Calculated properties

## monoclinic NbPtS2Se2 (Pm)
PBEsol+DMFT results
calculated band gap: 0.00 eV

## trigonal Ca3Ga3Si2SbO14 (P321), -1.5% biaxial strain parallel to (0001)
mBJ results
calculated band gap: 5.73 eV